Computed values

Q: What does r²SCAN molecular dynamics give for one impact of a neutral 14.3 eV Xe atom on adsorbate-free Pt(111) (incident at 45° from the normal, on a line that passes 1.17 Å from Pt at the top and 1.94 Å from Pt at the top, slab at 0 K, depths below the host's highest atom, negative above it) (remark: one trajectory, not a mean)?
A: The instantaneous slab kinetic energy (t = 84.3 fs) is 1.32 eV, the instantaneous slab kinetic energy (t = 92.6 fs) is 3.50 eV, the instantaneous slab kinetic energy (t = 134.2 fs) is 3.09 eV, the instantaneous slab kinetic energy (t = 173.5 fs) is 2.57 eV, the instantaneous slab kinetic energy (t = 232 fs) is 2.06 eV and the instantaneous slab kinetic energy (t = 271.1 fs) is 2.24 eV.

Q: What does r²SCAN molecular dynamics give for one impact of a neutral 50 eV Ar atom on initially bare Si(100), with buckled dimers (p(2×2)), after adding 13.5 F per nm² (incident at 75° from the normal, on a line that passes 1.42 Å from F 0.9 Å above the top and 1.69 Å from F 0.3 Å above the top, slab at 0 K, depths below the host's highest atom, negative above it) (remark: one trajectory, not a mean)?
A: The instantaneous slab kinetic energy (t = 26 fs) is 0.19 eV, the instantaneous slab kinetic energy (t = 30.2 fs) is 0.20 eV, the instantaneous slab kinetic energy (t = 40.5 fs) is 1.18 eV, the instantaneous slab kinetic energy (t = 56.5 fs) is 3.35 eV, the instantaneous slab kinetic energy (t = 87.4 fs) is 2.01 eV and the instantaneous slab kinetic energy (t = 118.2 fs) is 2.11 eV.

Task: estimate the r²SCAN molecular dynamics result for one impact of a neutral 15 eV He atom on adsorbate-free W(100) (incident along the normal, on a line that passes 1.21 Å from W at the top and 1.58 Å from W at the top, slab at 0 K, depths below the host's highest atom, negative above it) (remark: one trajectory, not a mean).
Answer: instantaneous slab kinetic energy (t = 94.7 fs) 1.75 eV

Q: What does r²SCAN molecular dynamics give for one impact of a neutral 25 eV Ar atom on rearranged form of amorphous SiO2 with F (incident along the normal, on a line that passes 0.81 Å from F at the top and 1.47 Å from Si 1.3 Å below the top, slab at 0 K, depths below the host's highest atom, negative above it) (remark: the total energy wasn't well conserved; one trajectory, not a mean; a learned potential made the glass)?
A: The instantaneous slab kinetic energy (t = 1.2 fs) is 0.00 eV, the instantaneous slab kinetic energy (t = 7.1 fs) is 0.00 eV, the instantaneous slab kinetic energy (t = 13.1 fs) is 0.06 eV, the instantaneous slab kinetic energy (t = 19.6 fs) is 2.32 eV, the instantaneous slab kinetic energy (t = 21.1 fs) is 3.74 eV and the instantaneous slab kinetic energy (t = 27.9 fs) is 10.13 eV.

Task: estimate the r²SCAN molecular dynamics result for one impact of a neutral 5 eV Cl atom on fluorinated m-HfO2(-111) (18.3 F/nm²) (incident along the normal, on a line that passes 1.14 Å from F 1.0 Å above the top and 1.30 Å from Hf 0.5 Å below the top, slab at 0 K, depths below the host's highest atom, negative above it) (remark: the total energy wasn't well conserved; one trajectory, not a mean).
Answer: instantaneous slab kinetic energy (t = 93.8 fs) 1.57 eV, instantaneous slab kinetic energy (t = 129.8 fs) 1.91 eV, instantaneous slab kinetic energy (t = 171.8 fs) 1.83 eV, instantaneous slab kinetic energy (t = 213.8 fs) 2.30 eV, instantaneous slab kinetic energy (t = 255.8 fs) 2.07 eV and instantaneous slab kinetic energy (t = 294.8 fs) 1.75 eV

Task: estimate the r²SCAN molecular dynamics result for one impact of a neutral 42 eV Ar atom on graphite(0001) surface (incident along the normal, aimed at a point 0.1 Å from the middle of the widest gap between the top atoms, on a line that passes 1.32 Å from C at the top and 1.36 Å from C at the top, slab at 0 K, depths below the host's highest atom, negative above it) (remark: the total energy wasn't well conserved; one trajectory, not a mean).
Answer: instantaneous slab kinetic energy (t = 57.5 fs) 23.25 eV, instantaneous slab kinetic energy (t = 73.4 fs) 16.28 eV, instantaneous slab kinetic energy (t = 88.4 fs) 14.88 eV, instantaneous slab kinetic energy (t = 101.1 fs) 9.40 eV, instantaneous slab kinetic energy (t = 141.9 fs) 21.68 eV and instantaneous slab kinetic energy (t = 348.2 fs) 10.36 eV